Computed values

According to DFT (r2SCAN), the (1 1 0) face of Mg-Pd-Ga compound MgPd₂Ga (space group Fm3̄m) (4.4-Å-thick slab) (remark: doubtful) has an E_vac − EF of 4.1 eV.

According to HISS+SOC, Ti₃C₂N (space group C2/m) has a near-Fermi-level density of states (DOS, window half-width ≈ 0.4 eV) of 0.183 states/eV per atom.

According to DFT-PBEsol, the (010) surface of SrCuInSe3 (space group P21/m) (8.1 Å film) has a valence band maximum below the vacuum level of 5.0 eV.

At the rVV10 level, AuK₂Rb₂Br₂Cl (space group P2/m) (remark: doubtful: it includes the strain energy of another functional's geometry) shows an E_mix (ref. Rb₄AuBr₂Cl and K₄AuBr₂Cl, both P2/m) of 5.057 meV atom⁻¹.

At the PET-MAD-S 1.6 (machine-learned potential) level, neutral titanium on the indium site (Ti(In)) in titanium indium nitride (Ti₃InN₂) (space group P6₃/mmc) (48-atom supercell, referenced to the pure elements) shows a defect formation energy of 0.5 eV.

At the optB88-vdW level, molybdenum-site bismuth (Bi(Mo)) in MoWS₂Te₂ (space group P2₁/m) (1/4 substitution) (remark: doubtful: it includes the strain energy of another functional's geometry) shows a substitution energy of 3.3 eV.

According to optB88-vdW, the neutral silicon vacancy (V(Si)) (4-fold site) in tantalum ruthenium nickel silicide (Ta₂RuNiSi₂) (space group R3m) (24-atom supercell, referenced to the pure elements) (remark: doubtful: it includes the strain energy of another functional's geometry) has a defect formation energy of 3.9 eV.

According to DFT (r2SCAN), the (11-20) surface of Mg2Cd3Se3Te2 (space group R3m) (8.8 Å film) has a valence band maximum below the vacuum level of 5.9 eV.